Compound & Space group & Case & Functional & Transition level above valence band (+1/0) [eV] & Transition level below conduction band (+1/0) [eV] & Transition level above valence band (0/-1) [eV] & Transition level below conduction band (0/-1) [eV] \\
\hline
ZnAlSbTe & R3m & Fe on Zn's site & r²SCAN+rVV10 with HSE06 band edges & 0.09 & 1.96 & 1.16 & 0.89 \\